rev-vdW-DF2 gives an ordered monolayer of the sulfonic acid C8H18O3S (R-SO3H → RSO3* + ½ H2, R = octyl) on clean Co(0001) (remark: this kind of calculation missed its lab check) a packing density with the lowest energy per molecule (out of 3.17, 3.81 and 4.76) of 4.76 molecules/nm².
r2SCAN+rVV10 on rev-vdW-DF2 geometries predicts that an ordered monolayer of the carboxylic acid C7H6O2 (R-COOH → RCOO* + H*, R = phenyl, H* on a surface anion) on clean monoclinic WO₃(001) (remark: this kind of calculation missed its lab check; at one density or more, protons moved, so the layer isn't quite the equation's product) has a packing density with the lowest energy per molecule (out of 1.84 and 3.69) of 3.69 molecules/nm².
optB88-vdW on rev-vdW-DF2 geometries gives an ordered monolayer of the phosphonic acid C6H7O3P (R-PO(OH)2 → RPO3H* + ½ H2, R = phenyl) on clean Ta(110) (remark: this kind of calculation missed its lab check; at one density or more, a proton has passed between the heads, so the equation gives their average form) a packing density with the lowest energy per molecule (out of 3.72, 4.35 and 5.21) of 4.35 molecules/nm².
BEEF-vdW on rev-vdW-DF2 geometries gives an ordered monolayer of the sulfonic acid C8H18O3S (R-SO3H → RSO3* + H*, R = octyl, H* on a surface anion) on clean TiO₂ anatase (101) (remark: this kind of calculation missed its lab check) a packing density with the lowest energy per molecule (out of 2.58, 3.45 and 5.17) of 2.58 molecules/nm².
optB88-vdW on rev-vdW-DF2 geometries gives an ordered monolayer of the alkene C14H12 (Si-H* + R-CH=CH2 → Si-CH2CH2R*, R = biphenyl-4-yl) on Si(111), with one H on each top Si atom (remark: this kind of calculation missed its lab check) a packing density with the lowest energy per molecule (out of 3.13, 3.91 and 5.21) of 3.91 molecules/nm².
optB88-vdW on rev-vdW-DF2 geometries predicts that an ordered monolayer of the thiol C7H8S (R-SH → RS* + ½ H2, R = benzyl) on clean W(110) (remark: this kind of calculation missed its lab check) has a packing density with the lowest energy per molecule (out of 3.54, 4.04 and 4.72) of 3.54 molecules/nm².
optB88-vdW on rev-vdW-DF2 geometries gives an ordered monolayer of the phosphonic acid C2H7O3P (R-PO(OH)2 → RPO3H* + ½ H2, R = ethyl) on bare Mo(110) (remark: this kind of calculation missed its lab check) a packing density with the lowest energy per molecule (out of 3.58, 4.09 and 4.77) of 4.77 molecules/nm².
BEEF-vdW on rev-vdW-DF2 geometries gives an ordered monolayer of the amine C12H27N (R-NH2 → RNH2*, R = dodecyl) on clean (111) facet of Cu₂O (remark: this kind of calculation missed its lab check; a non-stoichiometric surface may be more stable; at one density or more, not every molecule is bonded to the surface; at one density or more, includes a rearrangement of the surface) a packing density with the lowest energy per molecule (out of 3.23 and 4.84) of 3.23 molecules/nm².
BEEF-vdW on rev-vdW-DF2 geometries gives an ordered monolayer of the carboxylic acid C13H26O2 (R-COOH → RCOO* + ½ H2, R = dodecyl) on clean Cu(111) (remark: this kind of calculation missed its lab check) a packing density with the lowest energy per molecule (out of 3.64, 4.55 and 5.21) of 3.64 molecules/nm².
r2SCAN+rVV10 on rev-vdW-DF2 geometries predicts that an ordered monolayer of the alcohol C12H26O (R-OH → RO* + H*, R = dodecyl, H* on a surface anion) on clean monoclinic HfO₂(001) (remark: this kind of calculation missed its lab check; at one density or more, includes a rearrangement of the surface) has a packing density with the lowest energy per molecule (out of 2.53 and 3.79) of 3.79 molecules/nm².
BEEF-vdW on rev-vdW-DF2 geometries gives an ordered monolayer of the silanetriol C12H28O3Si (O-H* + R-Si(OH)3 → O-Si(OH)2R* + H2O, R = dodecyl) on hydroxylated α-Al2O3(0001), with 15.3 bridging OH per nm² (remark: this kind of calculation missed its lab check; the silanes aren't cross-linked) a packing density with the lowest energy per molecule (out of 3.41 and 5.11) of 3.41 molecules/nm².
rev-vdW-DF2 gives an ordered monolayer of the phosphonic acid C12H24F3O3P (R-PO(OH)2 → RPO3H* + ½ H2, R = 12,12,12-trifluorododecyl) on clean Ru(0001) (remark: this kind of calculation missed its lab check) a packing density with the lowest energy per molecule (out of 3.17, 3.97 and 4.54) of 4.54 molecules/nm².